At the r2SCAN+rVV10 level, C13H11Cl2N3O3 (P21) shows an average C Bader charge of 0.31 e, an average H Bader charge of 0.28 e, an average O Bader charge of -1.23 e, an average N Bader charge of -1.00 e and an average Cl Bader charge of -0.23 e.

According to r2SCAN+rVV10, C<sub>14</sub>H<sub>10</sub>CuO<sub>4</sub> (P2<sub>1</sub>/c, #14) has an E<sub>hull</sub> of 277 meV per atom, an energy of cohesion of 5.25 eV atom⁻¹ and a crystallographic density D<sub>x</sub> of 1.81 g cm⁻³.

According to r2SCAN, Zr4Nb2C3Bi3 (C2/c) has a zirconium 4d density of states at the Fermi energy per eV per zirconium atom of 0.68, a niobium 4d density of states at the Fermi energy per eV per niobium atom of 0.79, a carbon 2p density of states at the Fermi energy per eV per carbon atom of 0.078, a bismuth 6s density of states at the Fermi energy per eV per bismuth atom of 0.017 and a bismuth 6p density of states at the Fermi energy per eV per bismuth atom of 0.43.

According to r2SCAN+rVV10, PbCeBr<sub>6</sub> (R-3, #148) has a magnitude of e²qQ/h at the Br site of 106 MHz and a max. NQR freq. (Br) of 55.5 MHz.

At the r2SCAN+U level, MgNb<sub>2</sub>V<sub>2</sub>O<sub>8</sub> (C2, #5) shows a number of electrons in occupied 4d states per Nb atom of 2.6, a mean energy of the filled niobium 4d states measured from the valence band edge of -6.31 eV, a number of electrons in occupied 3d states per V atom of 3.5, a mean energy of the filled vanadium 3d states measured from the valence band edge of -1.26 eV, a number of electrons in occupied 2p states per O atom of 5.0 and a mean energy of the filled oxygen 2p states measured from the valence band edge of -5.16 eV.

At the r2SCAN level, Re<sub>3</sub>S<sub>4</sub>Cl (P2<sub>1</sub>/c, #14) shows an electric field gradient V<sub>zz</sub> at Cl of 17.8 ×10²¹ V/m², an electric field gradient asymmetry η at the chlorine nucleus of 0.63, a magnitude of e²qQ/h at the Cl site of 35.1 MHz and a max. NQR freq. (Cl) of 18.7 MHz.

At the r2SCAN level, Ca<sub>2</sub>AcNbN<sub>4</sub> (Pmn2<sub>1</sub>, #31) shows an E<sub>hull</sub> of 0.0 meV per atom, an energy of cohesion of 5.55 eV atom⁻¹, a crystallographic density D<sub>x</sub> of 5.17 g cm⁻³ and a formation enthalpy with spin-orbit coupling of -1.389 eV atom⁻¹.

According to r2SCAN, Mg<sub>5</sub>Al<sub>2</sub> (Ibam, #72) has a cell volume per atom of 21 Å³ per atom.